Cd7SeSTe5 (space group Cm) by PET-MAD-S 1.6 (machine-learned potential) (remark: without LO-TO splitting) → ω_max(Γ) 250 1/cm